Calculated properties

Compound & Symmetry & Case & Method & Remark & Result \\
\hline
chalcopyrite zinc silicon nitride & - & - & r2SCAN & - & formation energy -0.96 eV atom⁻¹ \\
La$_{3}$SnN & Imm2 & - & PBEsol & - & isotropic aggregate V$_{P}$ 3.457 km/s; transverse wave speed c$_{T}$ in a polycrystalline solid 1.708 km/s; Debye characteristic temperature from elastic data 189.4 K \\
LiHgBr$_{3}$ & C2/m & -1% (001) biaxial strain & CHGNet 0.3.0+D3(BJ) (machine-learned potential) & without LO-TO splitting & highest-frequency Γ mode without LO–TO splitting 237 cm⁻¹ \\
GaBNP & P3m1 & - & r2SCAN-L & - & mean density of states in a window of roughly ±0.2 eV centred on E$_{F}$ 0.102 states/eV per atom \\